DFT results

Ac2HfO2N2 (space group I4/mmm) / r²SCAN / m$_{e}$* (∥ ab) 0.47 m0 / m$_{e}$*[001] 0.52 m0
TlYGeS$_{4}$ (space group P2$_{1}$/m) / r2SCAN+rVV10 / effective mass m$_{n}$* for electrons 16° away from [10−1] 0.40 m0 / electron m* (∥ b) 0.77 m0 / conduction-band effective mass along the [101] axis 3.1 m0
W7MoSe16 (space group P-6m2) / r2SCAN+rVV10 / m$_{e}$* (∥ ab) 0.84 m0 / m$_{e}$*[001] 0.53 m0
ZnNi$_{2}$TeO$_{6}$ (space group Pnnm) / r2SCAN+U / electron m* (∥ b) 0.33 m0 / electron effective mass along a 0.37 m0 / m$_{e}$*[001] 0.37 m0
CaHfTeO6 (space group P-31c) / r²SCAN / m$_{e}$* (∥ ab) 0.56 m0 / m$_{e}$*[001] 1.8 m0
potassium zinc hydride (K$_{2}$ZnH$_{4}$) (space group Pnma) / r²SCAN / electron effective mass along a 0.60 m0 / electron m* (∥ b) 0.61 m0 / m$_{e}$*[001] 1.9 m0
BaSr2F7 (space group C2/m) / r²SCAN / electron m* (∥ b) 20 m0 / m$_{e}$* (2° from [100]) 33 m0
C$_{4}$H$_{4}$N$_{6}$S$_{4}$Zn (space group P2$_{1}$2$_{1}$2$_{1}$) / r2SCAN+rVV10 / electron effective mass along a 2.2 m0 / m$_{e}$*[001] 3.1 m0 / electron m* (∥ b) 6.1 m0